{"compound": "Si: silicon with 1 Pd and 2 H added, and 1 Si removed, in charge state −1, structure c19fec", "method": "PBEsol", "energy from the start [eV]": -1.17}